With DFT-r2SCAN, we obtain for ZnBe5N4 [P3m1] a density of 3.70 g/cm³, an energy above competing phases of 56 meV/atom and a cohesive energy of 4.93 eV/atom.
With r2SCAN+U, we obtain for RbAgFeF6 [Imm2] a volume of 16.2 Å³/atom.
Calculations on Fe2Pd intermetallic [I4/mmm, tetragonal] with DFT-r2SCAN yield a net magnetic moment of 2.12 μB/atom.
Calculations on ordered Sn0.25Ge0.25Si0.5 [P63mc, hexagonal] with DFT-r2SCAN yield a volume of 24.2 Å³/atom.
With DFT-PBEsol, we obtain for Sr3NiPd8 intermetallic [P-6m2, hexagonal] (remark: the magnetic order is undecided) a net magnetic moment of 0.05 μB/atom.
With DFT-r2SCAN, we obtain for iron boride (Fe2B3) [Cmcm, orthorhombic] a largest atomic moment of 2.29 μB, a magnetisation of 0.00 T, a size of the spin polarisation at Fermi level of 0.00 % and a lead of parallel spins over the best other order of -27 meV per magnetic atom.
With r2SCAN+U, we obtain for SrTiO2 [Cmcm] a net magnetic moment of 0.00 μB/atom.
Calculations on FeRuP3 [Pnma] with r2SCAN+rVV10 yield a net magnetic moment of 0.00 μB/atom.
With DFT-r2SCAN, we obtain for Be4CN4 [P-43m, cubic] a volume of 6.3 Å³/atom.
With r2SCAN+rVV10, we obtain for lanthanum titanium arsenide (LaTiAs2) [Pbcm, orthorhombic] a volume of 23.5 Å³/atom.
With r2SCAN+rVV10, we obtain for scandium zirconium sulfide (Sc2Zr3S5) [P-6m2, hexagonal] a mean voltage with Li down to 0.05 V of 0.26 V, a capacity for Li down to 0.05 V of 512 mAh/g and a change of volume with Li down to 0.05 V of 95 %.
Calculations on Mg3Al2Si3O12 [Ia-3d] with DFT-r2SCAN yield a bulk modulus of 175 GPa. In experiments on it, the bulk modulus is 176.6 GPa (pyrope, 298 K, adiabatic, Voigt-Reuss-Hill average).